rhombohedral YOF (space group R-3m); r2SCAN; LTC in the direction of easiest heat flow at 300 K from the phonon Boltzmann equation at the r2SCAN level: 8.46 W/m-K
Mg2GaPN4 (space group Pc); r²SCAN+rVV10; self-trapping energy EST of a hole: 0.15 eV; hole polaron level above the VBM: 0.67 eV
LiCdGaS₃ (space group Cm); HSE06; ΔHf: -1.01 eV per atom
Ag₂MgSiSe₃S (space group Cm); HSE06; theoretical band gap: 1.91 eV
Ti₅Ga₃B (space group P6₃/mcm); r2SCAN; volume: 15.0 Å³/atom
Zr4NbC5 (space group C2/m); r2SCAN; theoretical band gap: 0.00 eV
V2RuC (space group P63/mmc); r2SCAN; line resistivity at 8 nm linewidth and 300 K (square cross-section, r2SCAN with any spin-orbit coupling correction): 40.0 μΩ·cm; r2SCAN Drude scattering time τ of electrons at 300 K, including any SOC correction: 6.3 fs; r2SCAN Ziman electron-phonon resistivity at 77 K, SOC-corrected where applicable: 4.62 μΩ·cm; intraband plasma energy at the r2SCAN level: 4.74 eV; temperature coefficient of the phonon-limited resistivity at 300 K (r2SCAN, with any spin-orbit correction): 0.381 % per K; r2SCAN electrical resistivity anisotropy ratio (max/min, including any SOC correction): 1.33
BiMgO₃ (space group R3); r2SCAN; bulk modulus B0: 123 GPa
LiTiO₂ (space group Fd3̄m); r2SCAN; photon-energy span of the optically clear window above the lowest-lying plasmon mode: 2.20 eV; C*ab: 67; L* value: 48; color coordinate a*: 53; CIELAB b*: 42; minimum plasma energy over polarizations: 1.19 eV
rock-salt RbBr (space group Fm-3m); perturbation theory (r²SCAN); electronic relative permittivity εel provided to AMSET: 2.4
Sr₄RuPd (space group C2/c); r2SCAN (remark: the magnetic order is undecided); maximum local magnetic moment: 0.59 μB; spontaneous magnetization: 0.04 T; magnitude of the spin polarization at the Fermi level: 11 %; energy gain of the FM state over the most stable alternative spin configuration: 3 meV per magnetic atom
Pd2In3 (space group P-3m1); r2SCAN; net magnetization: 0.00 Bohr magnetons per atom
CaMg2Sb2 (space group P-3m1); a model fitted to full electron-phonon transport (PBEsol, on bands fitted to HSE06's, with spin-orbit coupling); maximum p-type power factor (direction-averaged, from a model fitted to full matrix elements): 6.6 μW/(cm K²)
MgNi₂Sn₂(010) slab (space group Pmmn), no spin; r2SCAN; electron work function: 4.27 eV
ZnSnN₂ (zinc tin nitride) (space group P3m1), (202̄1) surface plane; r2SCAN; E_surf: 1.32 J/m²
LSO (lutetium orthosilicate); HSE06; a-axis lattice thermal conductivity at 300 K (BTE, HSE06): 3.78 W/m-K; κph,b (300 K, HSE06 BTE): 3.71 W/m-K; phonon thermal conductivity along c at 300 K from Boltzmann transport calculations with the HSE06 hybrid functional: 3.18 W/m-K; phonon mean free path at 50% cumulative lattice thermal conductivity at 300 K (BTE, HSE06): 42.1 nm; mean lattice contribution to the thermal conductivity at 300 K with all elements monoisotopic (Boltzmann equation, HSE06): 3.46 W/m-K; 4ph share of the total scattering rate of heat-carrying phonons at 300 K (HSE06 phonon BTE): 11.1 %; vs lab value: thermal conductivity 5.3 W/(m K) (monoclinic C, single crystal)
wurtzite-derived Zn₂PN₃; r2SCAN; density ρ: 5.40 g/cm^3; formation energy ΔEcp relative to the most competing phases: -202 meV per atom; E_coh per atom: 4.00 eV per atom
Cu3TiTe4 (space group P-43m); r²SCAN+rVV10; ΔHf: -0.37 eV per atom
SrFeTeO₆ (space group C2); r²SCAN+U; bulk modulus B0: 99 GPa
ordered MgSn₀.₅Si₀.₅N₂ (space group I4̄); HSE06; theoretical direct gap Eg^dir: 3.73 eV
In3Si23 (space group Pm-3n); r2SCAN; photon-energy span of the hyperbolic band: 0.00 eV; C*ab: 7; L* value: 75.4; color coordinate a*: -3; CIELAB b*: -7; minimum plasma energy over polarizations: 2.32 eV
Bi₃SbO₇ (space group Cmcm), carriers: both; HSE06; HSE06 electron effective mass along the lightest direction: 1.15 m_e; maximum eigenvalue of the electron effective mass tensor at the HSE06 level: 5.07 m_e; assured electron density-of-states effective mass (HSE06): 1.74 m_e; n-type Fermi surface complexity factor Nv*K* from HSE06: 2.2; assured Fermi surface complexity factor for electrons from HSE06: 1.2; minimum same-k energy spacing from the lowest conduction band to the next near the conduction band minimum in HSE06: 0.40 eV
Hf₂Pd₃Zn (space group P4mm); r2SCAN; density ρ: 12.28 g/cm^3; formation energy ΔEcp relative to the most competing phases: -27 meV per atom; E_coh per atom: 5.18 eV per atom; density of states at the Fermi energy: 0.38 per eV per atom
half-Heusler ZrIrAs; Boltzmann equation in r²SCAN; off-diagonal share of the lattice thermal conductivity at 300 K from r2SCAN Boltzmann transport: 0.53 %; highest-to-lowest directional ratio of lattice thermal conductivity κl at 300 K obtained by solving the BTE with r2SCAN force constants: 1.00; r2SCAN BTE phonon thermal conductivity κph in the direction of poorest heat conduction at 300 K: 12.48 W/m-K; average relative linewidth ⟨Γ/ω⟩ at 300 K from the r2SCAN phonon Boltzmann equation: 0.57 %; r²SCAN-calculated mean κph at 300 K: 12.48 W/m-K